crystal, symmetry, functional, atomic volume [Å3/atom]
Sb2 Sn1 Zn2, I4cm, r²SCAN+rVV10, 25